Task: estimate the DFT-r2SCAN result for the Ru(0001)/Ir(111) interface (hcp/fcc) (the lowest in energy of 3 small samples, listed from the bottom up, strained by up to 0.3%, close-packed rows parallel, with about 50% of the atoms exchanged at random between the two interfacial planes) (remark: this method missed its lab check; the mixing is imposed, and needn't be stable).
Answer: work of adhesion per unit area for Ir atop Ru, including the energy of reversing the intermixing 5.66 J/m²

Q: What does RPBE give for the CsCl-type RuAl(110) / 7 atomic planes of N-terminated rock-salt TiN(111) / CsCl-type RuAl(110) junction (listed from the bottom up, matched at 6:10:6 surface cells, strained by up to 1.6%, each crystal's close-packed rows turned from the last one's by 19° then 19°) (remark: the same calculation in r2SCAN missed its lab check; an idealized interface)?
A: The work of adhesion of the top RuAl on TiN is 2.02 J/m².

Task: estimate the RPBE result for the fcc Ir(111) / 7 atomic planes of N-terminated WC-type TaN(0001) / fcc Ir(111) junction (layers named in order from the bottom, domain matching 16:13:16 in surface cells, strain within 1.8%, close-packed rows offset in azimuth by 14° then 14° relative to the preceding layer, one lead twinned relative to the other) (remark: the same calculation in r2SCAN missed its lab check; an idealized interface).
Answer: Wad between the TaN and the upper Ir 1.42 J/m²

Task: estimate the DFT-PBEsol result for an hcp Ru(0001) – MnP-type PtSi(010) heterointerface (bottom-up sequence, lattice matching 16:3 (surface cells), largest strain 2.5%, in-plane rotation of close-packed rows 8° per successive crystal) (remark: the same calculation in r2SCAN missed its lab check; an idealized interface; a lower structure may exist).
Answer: work of adhesion between the lower Ru and the upper PtSi 3.75 J/m²